Iridium at the zinc position in wurtzite zinc oxide (charge 0, spin 3/2, about C3v symmetry, nucleus: O with 3 Zn at 1.96 to 1.97 Å and 1 Ir at 2.15 Å, 2.15 Å from the atom with the most spin, mean of 3 alike) was studied in hybrid DFT (HSE06), where its ¹⁷O Fermi contact term equals -21.9 MHz, its A_dip(¹⁷O) (A∥ = A_iso + 2A_dip) equals -3.66 MHz, its eQV_zz/h at the ¹⁷O nucleus equals -1.39 MHz, its quadrupole asymmetry parameter equals 0.00, its atomic spin population (Voronoi partitioning) equals 0.148 electrons and its net s-electron spin within the atom's projector augmented-wave sphere equals 0.008 electrons.